First-principles data

Si (Fd-3m), Be_Si at the 60° perfect dislocation, Burgers vector 1/2⟨110⟩, line along ⟨110⟩, glide plane (111), core structure: glide set, with a 5/7 ring and its core atoms paired along the line, one defect per 15.4 Å of line
functional: r²SCAN
remark: not checked against measurements
0/-1 charge-state transition energy in the bulk crystal, away from the dislocation, referenced to the bulk valence band edge: 0.10 eV
-1/-2 charge-state transition energy in the bulk crystal, away from the dislocation, referenced to the bulk valence band edge: 0.29 eV

Ge (Fd-3m), substitutional Ti on the Ge site at the 90° Shockley partial dislocation, Burgers vector 1/6⟨112⟩, line along ⟨110⟩, glide plane (111), core structure: glide set, with the single-period reconstruction, one defect per 16.1 Å of line
functional: r²SCAN
remark: not checked against measurements
0/-1 charge-state transition energy at the dislocation core, referenced to the bulk valence band edge: 0.16 eV

AlAs (F-43m), As-core 90° Shockley partial with As on the Al site,, Burgers vector 1/6⟨112⟩, line along ⟨110⟩, glide plane (111), core structure: glide set, with the double-period reconstruction, one defect per 16.1 Å of line
functional: r²SCAN
remark: not checked against measurements
-1/-2 charge-state transition energy at the dislocation core, referenced to the bulk valence band edge: 0.96 eV
+2/+1 charge-state transition energy in the bulk crystal, away from the dislocation, referenced to the bulk valence band edge: 0.39 eV
+1/0 charge-state transition energy in the bulk crystal, away from the dislocation, referenced to the bulk valence band edge: 0.87 eV

AlSb (F-43m), Sb substituting for Al at the Al core of a 90° Shockley partial, Burgers vector 1/6⟨112⟩, line along ⟨110⟩, glide plane (111), core structure: glide set, with the double-period reconstruction, one defect per 17.5 Å of line
functional: HSE06 on r2SCAN geometries
remark: not checked against measurements; includes the potential of a charged line, which depends on the cell
+2/+1 charge-state transition energy at the dislocation core, referenced to the bulk valence band edge: 0.87 eV

ZnO (P6$_3$mc), As substituting for O at a mixed (a+c) threading dislocation, 1/3⟨11-23⟩ dislocation on (1-100), line parallel to [0001], energetically preferred core among those found, defect–defect distance along the line 10.4 Å
functional: r²SCAN
remark: not checked against measurements
+2/+1 charge-state transition energy at the dislocation core, referenced to the bulk valence band edge: 0.51 eV

InP (F-43m), Ga substituting for P at the P core of a 30° Shockley partial, Burgers vector 1/6⟨112⟩, line along ⟨110⟩, glide plane (111), core structure: glide set, with its core atoms paired along the line, one defect per 16.7 Å of line
functional: r²SCAN
remark: not checked against measurements
0/-1 charge-state transition energy at the dislocation core, referenced to the bulk valence band edge: 0.60 eV
-1/-2 charge-state transition energy at the dislocation core, referenced to the bulk valence band edge: 0.91 eV
+1/0 charge-state transition energy in the bulk crystal, away from the dislocation, referenced to the bulk valence band edge: 0.26 eV
0/-1 charge-state transition energy in the bulk crystal, away from the dislocation, referenced to the bulk valence band edge: 0.54 eV
-1/-2 charge-state transition energy in the bulk crystal, away from the dislocation, referenced to the bulk valence band edge: 0.87 eV